At the r2SCAN level, an O atom (bonded to 1 In and 3 Zn; 2.48 Å from the defect) at an O vacancy holding one H (charge -1; as H on metal; the missing O was bonded to 1 In and 3 Zn; nearest metals Zn at 1.9 Å, Zn at 2.0 Å, Zn at 2.1 Å, In at 2.1 Å and Zn at 3.0 Å) in amorphous InZnO_x (In/Zn = 1/3) (remark: not checked against measurements; a learned potential made the glass; it may ionize in a larger cell; metals trap two of the electrons, and in HSE06 such forms are almost never as stable as charge +1; without the cell's charged background, about 0.2 eV higher per unit of positive charge; with the core hole its sign may differ) shows an initial-state O 1s binding-energy shift (relative to its element's mean in the defect-free film) of 0.47 eV and an initial-state O 1s binding-energy shift (relative to the same atom without the defect) of 0.18 eV.